DFT results

[PBEsol on r²SCAN+rVV10 geometries] a free-standing (010) film of 6 cation layers cut from polar orthorhombic (Pca21) ZrO2, polar axis c, with 2 HCl taken up on each face per 27 Å² cell (remark: not checked against measurements; the bare film is only metastable): energy change from the bare film (per HCl taken up, negative if favorable) = -1.691 eV
[HISS] Fe on Ga's site with added H near the interface of Si3N4 on the polar faces of GaN, 3.2 Å into the GaN from interface 1, the Ga face, (0001), of GaN against Si3N4 (remark: one site in one model; shallow levels aren't counted; its depth differs with its charge): stable charge with the Fermi level at the VBM of GaN = 1 e, stable charge with the Fermi level at the CBM of GaN = 0.00 e